Simulation summary

Task: estimate the r2SCAN + T-matrix and Boltzmann transport result for the point defect Sb_Be in wurtzite beryllium monoxide (charge +3, no free-carrier scattering, 1e20 defects/cm³) (remark: this method missed its lab check on dopants that give free carriers; the defect's scattering is probably a little low; its structure depends on the supercell's size).
Answer: mean phonon-defect scattering rate at 3 THz (force-constant perturbation only) 1.8 ns⁻¹, mean phonon-defect scattering rate at 4 THz (force-constant perturbation only) 7.2 ns⁻¹, mean phonon-defect scattering rate at 6 THz (force-constant perturbation only) 83 ns⁻¹, mean phonon-defect scattering rate at 8 THz (force-constant perturbation only) 200 ns⁻¹, mean phonon-defect scattering rate at 12 THz (force-constant perturbation only) 180 ns⁻¹ and mean phonon-defect scattering rate at 16 THz (force-constant perturbation only) 180 ns⁻¹

Q: What does PBEsol (partly with r2SCAN force constants) + T-matrix and Boltzmann transport give for the point defect Te_C in cubic diamond (carbon) (charge +1, 1 unpaired electron, no free-carrier scattering, 1e20 defects/cm³) (remark: the same calculation in r2SCAN missed its lab check on dopants that give free carriers; leaves out scattering by the defect's spin or reorientation; from a small supercell, whose images affect the defect strongly)?
A: The mean phonon-defect scattering rate at 4 THz (force-constant perturbation only) is 7.9 ns⁻¹, the mean phonon-defect scattering rate at 6 THz (force-constant perturbation only) is 280 ns⁻¹, the mean phonon-defect scattering rate at 8 THz (force-constant perturbation only) is 170 ns⁻¹, the mean phonon-defect scattering rate at 12 THz (force-constant perturbation only) is 130 ns⁻¹, the mean phonon-defect scattering rate at 16 THz (force-constant perturbation only) is 160 ns⁻¹ and the mean phonon-defect scattering rate at 24 THz (force-constant perturbation only) is 110 ns⁻¹.

Q: What does PBEsol (partly with r2SCAN force constants) + T-matrix and Boltzmann transport give for the point defect Ga_C in 3C-carborundum (charge +1, 2 unpaired electrons, no free-carrier scattering, 1e20 defects/cm³) (remark: the same calculation in r2SCAN missed its lab check on dopants that give free carriers; the defect's scattering is probably a little low; leaves out scattering by the defect's spin or reorientation; rough, as its electronic state depends on the k-points; sensitive to a small gap between the defect's levels)?
A: The mean phonon-defect scattering rate at 2 THz (force-constant perturbation only) is 1.0 ns⁻¹, the mean phonon-defect scattering rate at 3 THz (force-constant perturbation only) is 7.4 ns⁻¹, the mean phonon-defect scattering rate at 4 THz (force-constant perturbation only) is 43 ns⁻¹, the mean phonon-defect scattering rate at 6 THz (force-constant perturbation only) is 300 ns⁻¹, the mean phonon-defect scattering rate at 8 THz (force-constant perturbation only) is 210 ns⁻¹ and the mean phonon-defect scattering rate at 12 THz (force-constant perturbation only) is 130 ns⁻¹.